DFT results

As2 Ca1 Co1 (P4/nmm), at 6 GPa by DFT (r2SCAN) -> unit-cell parameter a 3.780 Å, lattice constant c 9.776 Å, mass density 5.917 g/cm^3, ⟨dNN⟩ 2.558 Å, avg. 1NN shell distance (As site) 2.648 Å
Li2 S3 U1 (C2/m) by DFT-PBEsol -> unit-cell parameter a 6.574 Å, cell parameter along the b axis 11.37 Å, lattice constant c 6.417 Å, mass density 5.130 g/cm^3, ⟨dNN⟩ 2.645 Å, lattice angle β of the conventional cell 110.0 deg
tetragonal copper nitroprusside (FeCuC₅N₆O) by DFT (r2SCAN) -> unit-cell parameter a 7.085 Å, lattice constant c 10.89 Å, mass density 1.697 g/cm^3, ⟨dNN⟩ 1.250 Å, shortest Fe–X distance (X in the first shell) 1.649 Å, maximum distance from Fe to its first-shell neighbors 1.649 Å
Se2 Te4 Zr3 (P-3m1), -2.25% biaxial strain in the (0001) plane by r2SCAN+D3(BJ) -> unit-cell parameter a 3.820 Å, lattice constant c 19.95 Å, mass density 6.205 g/cm^3, ⟨dNN⟩ 2.817 Å, shortest Se–X distance (X in the first shell) 2.699 Å, maximum distance from Se to its first-shell neighbors 2.699 Å
Cl3 Cs1 V1 (P6₃/mmc) by DFT-PBEsol -> unit-cell parameter a 7.172 Å, lattice constant c 5.762 Å, mass density 3.755 g/cm^3, ⟨dNN⟩ 2.653 Å [experiment: a = 7.23, c = 6.03 Å (hexagonal, CsNiCl3 type)]
ZrCo5 (F-43m) by DFT-PBEsol -> unit-cell parameter a 6.619 Å, mass density 8.840 g/cm^3, ⟨dNN⟩ 2.462 Å, shortest Zr–X distance (X in the first shell) 2.746 Å, maximum distance from Zr to its first-shell neighbors 2.866 Å
B3 V2 Zr2 (C2/m), +1% biaxial strain in the (010) plane by DFT (r2SCAN) -> unit-cell parameter a 10.98 Å, cell parameter along the b axis 3.348 Å, lattice constant c 5.496 Å, mass density 5.407 g/cm^3, ⟨dNN⟩ 2.195 Å, shortest V–X distance (X in the first shell) 2.113 Å
Bi2 S3 (R-3m), at 2 GPa by DFT (r2SCAN) -> unit-cell parameter a 3.912 Å, lattice constant c 26.72 Å, mass density 7.234 g/cm^3, ⟨dNN⟩ 2.736 Å, ⟨dNN⟩ (S site, 6-fold coordination) 2.735 Å [experiment: Bi2 S3 (orthorhombic, Pnma) at ambient pressure: density = 6.81 g/cm³]
Hg5 S3 Se2 (Cm), +2.4% uniaxial strain along [010] by DFT (r2SCAN) -> unit-cell parameter a 14.15 Å, cell parameter along the b axis 4.374 Å, lattice constant c 10.41 Å, mass density 7.547 g/cm^3, ⟨dNN⟩ 2.593 Å, shortest Hg–X distance (X in the first shell) 2.567 Å
Hf1 O5 Pb1 Si1 (C2/c), -0.75% biaxial strain in the (100) plane by DFT (r2SCAN) -> unit-cell parameter a 6.929 Å, cell parameter along the b axis 9.134 Å, lattice constant c 7.437 Å, mass density 7.647 g/cm^3, ⟨dNN⟩ 1.811 Å, shortest O–X distance (X in the first shell) 1.637 Å
Cr6 V7 (R-3m), +1.5% biaxial strain in the (0001) plane by DFT (r2SCAN) -> unit-cell parameter a 4.762 Å, lattice constant c 25.45 Å, mass density 6.664 g/cm^3, ⟨dNN⟩ 2.422 Å, shortest V–X distance (X in the first shell) 2.275 Å, maximum distance from V to its first-shell neighbors 2.991 Å
Cu9 Ni1 Pt2 (Cmmm), +3% biaxial strain in the (001) plane by DFT (r2SCAN) -> unit-cell parameter a 5.312 Å, cell parameter along the b axis 15.94 Å, lattice constant c 3.460 Å, mass density 11.57 g/cm^3, ⟨dNN⟩ 2.531 Å, shortest Cu–X distance (X in the first shell) 2.491 Å